Simulation summary

| formula | space group | method | result |
|---|---|---|---|
| Cd7S5Te2 | No. 160 | HSE06 | heat of formation -0.69 eV atom⁻¹ |
| InBPSb | Pmm2 | PBEsol | mean density of states in a window of roughly ±0.2 eV centred on E_F 0.243 states/eV per atom |